With DD-r2SCANH with spin-orbit coupling, we obtain for double perovskite Cs2BiCuCl6 a DD-r²SCANH direct–fundamental gap difference E_g,dir − E_g of 0.56 eV.
With DD-r2SCANH with spin-orbit coupling, we obtain for the potassium aluminum selenide KAlSe2 (No. 140) a DD-r²SCANH direct–fundamental gap difference E_g,dir − E_g of 0.00 eV.
With DD-r2SCANH, we obtain for KLiBeF4 (P63) a DD-r²SCANH direct–fundamental gap difference E_g,dir − E_g of 0.08 eV.
With DD-r2SCANH with spin-orbit coupling, we obtain for Na2Li3AuS3 (Aem2) a DD-r²SCANH direct–fundamental gap difference E_g,dir − E_g of 0.00 eV.
With DD-r2SCANH with spin-orbit coupling, we obtain for the yttrium gold oxide YAuO2 (No. 194) a DD-r²SCANH direct–fundamental gap difference E_g,dir − E_g of 0.00 eV.
Calculations on SrCaPb2O6 (Pmn21) with DD-r2SCANH with spin-orbit coupling yield a DD-r²SCANH direct–fundamental gap difference E_g,dir − E_g of 0.00 eV.
Calculations on the yttrium fluoride YF3 (No. 159) with DD-r2SCANH with spin-orbit coupling yield a DD-r²SCANH direct–fundamental gap difference E_g,dir − E_g of 0.00 eV.
Calculations on RbBF4 (No. 137) with DD-r2SCANH with spin-orbit coupling yield a DD-r²SCANH direct–fundamental gap difference E_g,dir − E_g of 0.00 eV.
Calculations on RaHfF6 (Fm-3m) with DD-r2SCANH with spin-orbit coupling yield a DD-r²SCANH direct–fundamental gap difference E_g,dir − E_g of 0.09 eV.
Calculations on Ba2SnP4 (I-42d) with DD-r2SCANH with spin-orbit coupling yield a DD-r²SCANH direct–fundamental gap difference E_g,dir − E_g of 0.31 eV.
Calculations on BaMgSiO4 (No. 173) with DD-r2SCANH with spin-orbit coupling yield a DD-r²SCANH direct–fundamental gap difference E_g,dir − E_g of 0.00 eV.
Calculations on Y3Bi4O8Cl5 (P4mm) with DD-r2SCANH with spin-orbit coupling yield a DD-r²SCANH direct–fundamental gap difference E_g,dir − E_g of 1.00 eV.
Calculations on the cesium indium oxide CsInO2 (No. 166) with DD-r2SCANH with spin-orbit coupling yield a DD-r²SCANH direct–fundamental gap difference E_g,dir − E_g of 0.00 eV.
Calculations on IrPSe (No. 198) with DD-r2SCANH with spin-orbit coupling yield a DD-r²SCANH direct–fundamental gap difference E_g,dir − E_g of 0.71 eV.
With DD-r2SCANH with spin-orbit coupling, we obtain for Bi2Si2O7 (No. 11) a DD-r²SCANH direct–fundamental gap difference E_g,dir − E_g of 0.26 eV.
With DD-r2SCANH with spin-orbit coupling, we obtain for Ta3SI7 (No. 156) a DD-r²SCANH direct–fundamental gap difference E_g,dir − E_g of 0.01 eV.
Calculations on LiSi2BO6 (I-4) with DD-r2SCANH yield a DD-r²SCANH direct–fundamental gap difference E_g,dir − E_g of 0.01 eV.
With DD-r2SCANH with spin-orbit coupling, we obtain for TlSbO2 (No. 15) a DD-r²SCANH direct–fundamental gap difference E_g,dir − E_g of 1.13 eV.
With DD-r2SCANH with spin-orbit coupling, we obtain for the lithium gold chloride LiAuCl2 (No. 132) a DD-r²SCANH direct–fundamental gap difference E_g,dir − E_g of 0.31 eV.
Calculations on NaLiBa2F6 (Fm-3m) with DD-r2SCANH with spin-orbit coupling yield a DD-r²SCANH direct–fundamental gap difference E_g,dir − E_g of 0.00 eV.
Calculations on orthorhombic CaHfO3 (No. 62) with DD-r2SCANH with spin-orbit coupling yield a DD-r²SCANH direct–fundamental gap difference E_g,dir − E_g of 0.00 eV.
With DD-r2SCANH with spin-orbit coupling, we obtain for the potassium yttrium selenide KYSe2 (No. 166) a DD-r²SCANH direct–fundamental gap difference E_g,dir − E_g of 0.96 eV.
Calculations on Tl2AgSbSe4 (No. 121) with DD-r2SCANH with spin-orbit coupling yield a DD-r²SCANH direct–fundamental gap difference E_g,dir − E_g of 0.04 eV.
Calculations on CaAl2Si2O8 (No. 165) with DD-r2SCANH yield a DD-r²SCANH direct–fundamental gap difference E_g,dir − E_g of 0.00 eV.
With DD-r2SCANH with spin-orbit coupling, we obtain for LuTiSbO6 (P312) a DD-r²SCANH direct–fundamental gap difference E_g,dir − E_g of 0.06 eV.
With DD-r2SCANH with spin-orbit coupling, we obtain for BiHgS2Br (No. 12) a DD-r²SCANH direct–fundamental gap difference E_g,dir − E_g of 0.02 eV.
Calculations on Bi2SeSF2 (No. 129) with DD-r2SCANH with spin-orbit coupling yield a DD-r²SCANH direct–fundamental gap difference E_g,dir − E_g of 0.12 eV.
With DD-r2SCANH with spin-orbit coupling, we obtain for celestite (SrSO4) a DD-r²SCANH direct–fundamental gap difference E_g,dir − E_g of 0.07 eV.
With DD-r2SCANH, we obtain for the potassium aluminum hydride KAlH4 (No. 62) a DD-r²SCANH direct–fundamental gap difference E_g,dir − E_g of 0.00 eV.
Calculations on the potassium lithium niobium oxide KLi2NbO4 (No. 40) with DD-r2SCANH with spin-orbit coupling yield a DD-r²SCANH direct–fundamental gap difference E_g,dir − E_g of 0.12 eV.
Calculations on NaH2SO4(HSO4) (No. 1) with DD-r2SCANH yield a DD-r²SCANH direct–fundamental gap difference E_g,dir − E_g of 0.04 eV.
With DD-r2SCANH with spin-orbit coupling, we obtain for K3ZnPH2 (Cm) a DD-r²SCANH direct–fundamental gap difference E_g,dir − E_g of 0.18 eV.